## Cl substituting for Sc at the Σ5 (310)[001] symmetric tilt grain boundary in L12 Al3Sc, 0.95 solute atoms per nm²
RPBE results
remark: not checked against measurements
E_seg (best site, relative to the matching site in bulk Al3Sc, negative if bound): -1.52 eV